First-principles data

SevenNet-l3i5 (machine-learned potential) gives an In-on-Au substitution (In_Au) (site 2 of 5) in Au-Ag-Al compound Au₁₂Ag₃Al (space group P4/mmm, #123) (1 out of 24) a substitution energy of 0.16 eV. MACE-MPA-0 (machine-learned potential) predicts that a Pd-on-Al substitution (Pd_Al) in Heusler NbRu₂Al (1 out of 8) has a substitution energy of 2.48 eV. HSE predicts that S substituting for O in Ba4In2O (space group P21/m) (1 in 4) has a substitution energy of 1.80 eV. HSE predicts that Ge substituting for B in chalcopyrite CuBSe2 (space group I-42d) (1 in 8) (remark: doubtful: it includes the strain energy of another functional's geometry) has a substitution energy of 1.24 eV. DFT-LDA gives a P-on-N substitution (P_N) (site 2 of 3) in Al2 As5 Ga6 N3 (space group P1, #1) (1 out of 6) (remark: doubtful: it includes the strain energy of another functional's geometry) a substitution energy of 0.72 eV. rMS-RPBEl gives Te substituting for Se (site 7 of 7) in Sn3GeSSe7 (space group P3m1) (1 in 28) (remark: doubtful: it includes the strain energy of another functional's geometry) a substitution energy of 0.50 eV. r2SCAN+SOC gives a Pb-on-Sb substitution (Pb_Sb) in In1 Sb1 Te2 (space group P4/mmm, #123) (1 out of 8) (remark: doubtful: it includes the strain energy of another functional's geometry) a substitution energy of -0.55 eV. r2SCAN+D3(BJ)-ATM gives a B-on-Se substitution (B_Se) in 2H beta-gallium(II) selenide (1 out of 16) a substitution energy of 4.35 eV. r2SCAN+rVV10 gives a Sn-on-In substitution (Sn_In) (site 2 of 2) in indium gallium phosphide In₂Ga₅P₇ (space group Cm, #8) (1 out of 4) a substitution energy of 1.59 eV. r2SCAN+SOC gives a Cd-on-In substitution (Cd_In) (next to 4 Ag and 8 Ti) in Ti-Ag-In compound Ti₄AgIn₃ (space group Fmmm, #69) (1 out of 12) (remark: doubtful: it includes the strain energy of another functional's geometry) a substitution energy of 0.64 eV. HSE predicts that a Nb-on-W substitution (Nb_W) (next to 8 V and 6 W) in Ta-V-W compound TaV₂W₃ (space group P4/mmm, #123) (1 out of 12) (remark: doubtful: it includes the strain energy of another functional's geometry) has a substitution energy of 0.27 eV. PET-OMAD-S (machine-learned potential) predicts that a P-on-Se substitution (P_Se) (site 2 of 3) in S1 Se3 Ta1 W1 (space group P-3m1, #164) (1 out of 18) (remark: doubtful: it includes the strain energy of another functional's geometry) has a substitution energy of 1.33 eV.